Computed values

Compound	Symmetry	Case	Method	Remark	Result
two-atom system of uncharged Mg and Tl in free space	-	lowest electronic state found, unrestricted calculation	scalar-relativistic r²SCAN	-	net number of unpaired electrons at 2 Å 1; net number of unpaired electrons at 2.2 Å 1; net number of unpaired electrons at 2.4 Å 1; net number of unpaired electrons at 2.6 Å 1; net number of unpaired electrons at 2.8 Å 1
D023 Al3Zr(114) / 7.7 O atoms per nm² / D023 Al3Zr(114) junction	-	layers listed bottom to top, parallel close-packed rows, the two electrodes aligned	r²SCAN	this method missed its lab check; an idealized interface; the parted faces rebuild	work of separation for the easiest cleavage plane 1.67 J/m2
In-Ga-Zn oxide (amorphous, 1:1:2 metal atomic ratio)	-	Zn atom (bonded to 4 O; 2.26 Å from the defect) at interstitial H (charge -1; as a hydroxyl; nearest metals Zn at 2.3 Å, Zn at 2.4 Å, In at 2.5 Å, Ga at 2.6 Å and Ga at 2.8 Å)	r²SCAN	not checked against measurements; a learned potential made the glass; it may ionize in a larger cell; metals trap two of the electrons, and in HSE06 such forms are almost never as stable as charge +1; without the cell's charged background, about 0.2 eV higher per unit of positive charge; with the core hole its sign may differ	initial-state Zn 1s binding energy relative to the average for zinc in the defect-free film 0.11 eV; initial-state chemical shift of the Zn 1s XPS binding energy from the same atom's defect-free value -0.10 eV
a-InGaZnO4 at a low density of 5.53 g/cm³	-	O atom (bonded to 2 In and 1 Ga; 3.03 Å from the defect) at interstitial H (charge -1; as a hydroxyl; nearest metals Zn at 2.4 Å, In at 2.5 Å, In at 2.5 Å, In at 2.6 Å and Ga at 2.9 Å)	LAK on r²SCAN geometries	such values missed their lab check; a learned potential made the glass; it may ionize in a larger cell; metals trap two of the electrons, and in HSE06 such forms are almost never as stable as charge +1	¹⁷O quadrupole coupling constant (C_Q) 6.38 MHz
electron-impact fragmentation of SrH2 gas into the cation SrH⁺ and the atomic anion H⁻	-	-	r²SCAN-D4//ωB97X-D3(BJ)	not checked against measurements	reaction threshold energy from thermochemistry at 0 K 6.90 eV
reaction Ti(CH3CH(CH3)OH)(CH3CH(CH3)O)2(NH)* → Ti(CH3CH(CH3)O)2(NH)* + CH3CH(CH3)OH* on N/Ti-terminated TiN(100)	-	-	rev-vdW-DF2	-	TS Ti···O distance (bond cleavage) 3.68 Å; modulus of the imaginary harmonic frequency of the transition structure on a rigid slab 29 1/cm; q_ads(TS), net Bader charge -0.61 e; ZPE(TS) − ZPE(reactant state) -0.03 eV
monoclinic HfO2	P21/c	Li on Hf's site, net spin 2 μB at charge +1 and 1 μB at charge 0	DD-r²SCAN	the same atoms are lower as another defect; from an extrapolated curve; such values missed their lab check	relaxation energy in charge state +1, from the equilibrium geometry of charge state 0 1.37 eV; Huang–Rhys factor for lattice relaxation after the charge-state change 0 → +1, evaluated in charge state +1 36
free-standing Hf0.5Zr0.5O2 slab (parent phase: tetragonal P42/nmc, orientation: (100), cation layers: 16)	-	pristine surface, alternating planes of hafnium and zirconium, indexed using lattice parameters 3.6, 3.6 and 5.2 Å	one-shot HSE06 on r²SCAN+rVV10 orbitals and geometries	not checked against measurements; the k-mesh can miss a band edge	ionization energy averaged over both surfaces 6.63 eV; electron affinity averaged over both surfaces 1.46 eV; calculated energy band gap (counting any surface states) 5.17 eV
non-crystalline In-Zn oxide of metal composition In:Zn = 2:1	-	O atom (bonded to 2 In and 2 Zn; 3.54 Å from the defect) at interstitial H (charge +1; as a hydroxyl; nearest metals In at 2.6 Å, In at 2.6 Å, Zn at 2.7 Å, Zn at 2.8 Å and Zn at 3.0 Å)	HSE06 on r²SCAN geometries	such values missed their lab check; a learned potential made the glass; includes a lasting rearrangement of the glass	¹⁷O quadrupole coupling constant (C_Q) -1.11 MHz
CH2CH(a) → C2H2(a) + H(a) on the Cu(111) facet	-	-	optB88-vdW//rev-vdW-DF2	not checked against measurements	ΔE_rxn (species adsorbed separately) 0.13 eV
α-cristobalite SiO2(101) with a single-silanol density of 4.9 nm⁻²	-	reaction O-H* + InCl3 → O-InCl2* + HCl (first ligand exchange), in-plane supercell area of 1.63 nm²	rev-vdW-DF2//r²SCAN+rVV10	r2SCAN+rVV10 missed its lab check on barriers	ΔE‡ relative to the adsorbed reactants 0.69 eV; transition-state energy relative to the separated reactants -0.46 eV; ΔE‡_rev (adsorbed products → TS) 0.10 eV; effective barrier with desorption included (largest climb from any state to a later one along the reaction path) 1.03 eV
β-Si3N4(0001) with 6.0 F and 6.0 NH per nm², after adsorbing 1.3 HF per nm²	-	1.50 nm² cell	r²SCAN+rVV10	a rebuilt layer, which a real surface needn't reach	⟨q_Bader⟩ before modification, lifted surface Si bonded to 1 added F 3.27 e; post-modification mean Bader charge, lifted surface Si bonded to 1 added F 3.30 e; average length of the intact Si–N back bonds before surface modification (lifted surface Si bonded to 1 added F) 1.704 Å; average post-modification Si–N bond distance over the unbroken backbonds of lifted surface Si coordinated to 1 added F 1.703 Å